Pd3Pt3GeSi2 (P-6), on the lattice of Pd3Ni3GeSi2 / r²SCAN+rVV10 / calculated band gap 0.0 eV
Li2TaNbO6 (R-3), at 2 GPa / DFT-PBE / volumetric strain -1.358 %
bismuth orthotantalate (P-4m2) / DFT-PBE / formation energy -2.0 eV atom⁻¹
delta-molybdenum mononitride (P63mc), initial space group P63mc / DFT (LDA) / N(E) within ~0.4 eV of E_F 0.396 states/eV per atom
PbGeO2 (Cm), using the SnGeO2 cell parameters / DFT (LDA) (remark: doubtful) / hole effective mass m_h* harmonically averaged over directions 2.014 m0
LiMgBi (P4/nmm) / PET-OMat-S (machine-learned potential) / isotropic shear modulus μ (Hill approximation) 16.62 GPa / VRH Young's modulus 43.19 GPa / elastic stiffness coefficient c11 60.21 GPa / elastic stiffness coefficient c12 29.70 GPa / elastic stiffness coefficient c13 21.38 GPa / elastic stiffness coefficient c33 58.36 GPa
TaNbP2 (C2), +1% biaxial strain in the (010) plane, other dimensions held / DFT (LDA) / calculated band gap 0.0 eV
TiVO4 (I-4m2), at 8 GPa / DFT-PBEsol / calculated band gap 0.0 eV
MgZnW2O8 (P2) / PBE0 / calculated smallest direct gap 5.338 eV
Al2SnO5 (Pnma) / DFT-PBE (remark: doubtful: it includes the strain energy of another functional's geometry) / formation energy -2.3 eV atom⁻¹
AlSb (F-43m), +3% biaxial strain in the (001) plane / DFT-PBE / hole effective mass m_h* harmonically averaged over directions 0.131 m0 / elastic strain energy 12.76 meV/atom / mean in-plane normal stress in the tension-positive convention 2.155 GPa; vs measured: unstrained AlSb (F-43m): hole mass 0.4 m_e
VAl3N (Pm-3m) / SevenNet-l3i5 (machine-learned potential) / lowest q = 0 optical phonon frequency ν_opt (minus sign if imaginary) -119.2 cm^-1
NiPd2Zn (P4/mmm) / AM05 / N(E) within ~0.2 eV of E_F 0.803 states/eV per atom / mean magnitude of the group velocity on the Fermi surface 2.745 10⁵ m/s / spin polarization P close to the Fermi level -20.57 %
NbW2MoS8 (P-6m2) / DFT (LDA) / N(E) within ~0.4 eV of E_F 0.190 states/eV per atom
Sc2YN3 (Immm) / DFT-PBE (remark: without LO-TO splitting) / highest optical phonon frequency at Γ 534 cm^-1
AlSc3O6 (R3), -1.5% uniaxial strain parallel to [0001] / DFT-PBE (remark: doubtful) / m_e* 2.82 m0
HfTiGeSi3 (C2), uniaxial [100] strain of +1%, laterally clamped / DFT-PBE / calculated band gap 0.0 eV
Na3LiNb4O12 (C2), +1.5% biaxial strain in the (001) plane, other dimensions held / DFT-PBEsol / calculated smallest direct gap 3.746 eV
CaGd2OS3 (Pnma) / PBE+U / cell volume per atom 21 A^3/atom
vacancy-ordered double perovskite cesium hexachlorotungstate(IV) (Fm-3m) / r²SCAN+rVV10 / N(E) within ~0.2 eV of E_F 1.399 states/eV per atom
NaScBi2As2 (Pmm2) / PET-OMat-S (machine-learned potential) (remark: without LO-TO splitting) / highest optical phonon frequency at Γ 195 cm^-1
ordered Ga1.5In0.5O3 (Cm), at 4 GPa / PET-MAD-S 1.6+D3(BJ) (machine-learned potential) / cell volume per atom 11 A^3/atom
ordered TlCl0.5Br0.5 (P4/mmm) / DFT (LDA) / lowest q = 0 optical phonon frequency ν_opt (minus sign if imaginary) 10.40 cm^-1
ordered Cd0.5Zn0.5S (P-4m2), +2.25% (001) biaxial strain, out-of-plane dimension fixed / DFT-PBEsol (remark: without LO-TO splitting) / highest optical phonon frequency at Γ 286 cm^-1